Simulation summary

Q: What does r²SCAN give for a Ga atom (neighbours O at 1.82, 1.85 and 1.92 Å; H at 1.60 Å; nearest metal Zn at 2.84 Å; 1.6 Å from the defect) at an O vacancy holding one H (charge -1; as H on metal; the missing O was bonded to 1 In, 1 Ga and 2 Zn; nearest metals Ga at 1.7 Å, Zn at 2.1 Å, In at 2.5 Å, Zn at 2.9 Å and Zn at 3.5 Å) in amorphous oxide with a metal composition of In:Ga:Zn = 4:2:3 (remark: not checked against measurements; a learned potential made the glass; it may ionize in a larger cell; metals trap two of the electrons, and in HSE06 such forms are almost never as stable as charge +1; without the cell's charged background, about 0.2 eV higher per unit of positive charge; with the core hole its sign may differ)?
A: The Ga 1s BE shift (initial state only) vs. mean Ga BE of the defect-free film is 0.56 eV and the defect-induced initial-state shift in the Ga 1s binding energy of the same atom is 0.60 eV.

Q: What does r²SCAN give for a Ga atom (bonded to 5 O; 3.80 Å from the defect) at interstitial H (charge -1; as H on metal; nearest metals Ga at 1.7 Å, Zn at 1.7 Å, In at 3.0 Å, Ga at 3.0 Å and In at 3.2 Å) in amorphous In-Ga-Zn oxide (In:Ga:Zn = 2:2:1) (remark: not checked against measurements; a learned potential made the glass; usually not the lowest form at this charge; includes a lasting rearrangement of the glass; without the cell's charged background, about 0.2 eV higher per unit of positive charge; with the core hole its sign may differ)?
A: The Ga 1s BE shift (initial state only) vs. mean Ga BE of the defect-free film is 0.25 eV and the defect-induced initial-state shift in the Ga 1s binding energy of the same atom is 0.05 eV.

Task: estimate the r²SCAN result for a Ga atom (bonded to 4 O; 3.06 Å from the defect) at an O vacancy holding one H (charge +1; as H on metal; the missing O was bonded to 3 Ga; nearest metals Ga at 1.7 Å, Ga at 1.9 Å, Ga at 2.5 Å, Ga at 3.1 Å and Ga at 3.5 Å) in amorphous Ga₂O₃ (remark: not checked against measurements; a learned potential made the glass; without the cell's charged background, about 0.2 eV higher per unit of positive charge; with the core hole its sign may differ).
Answer: Ga 1s BE shift (initial state only) vs. mean Ga BE of the defect-free film 0.74 eV and defect-induced initial-state shift in the Ga 1s binding energy of the same atom 0.23 eV

Task: estimate the r²SCAN result for a Ga atom (bonded to 4 O; 4.00 Å from the defect) at an O vacancy (charge 0; the missing O was bonded to 2 In and 2 Zn; nearest metals Zn at 1.5 Å, Zn at 1.9 Å, In at 1.9 Å, In at 2.4 Å and Ga at 3.5 Å) in a-InGaZnO₄ model prepared by cooling at 270 K/ps (remark: not checked against measurements; a learned potential made the glass; with the core hole its sign may differ).
Answer: Ga 1s BE shift (initial state only) vs. mean Ga BE of the defect-free film 0.03 eV and defect-induced initial-state shift in the Ga 1s binding energy of the same atom -0.24 eV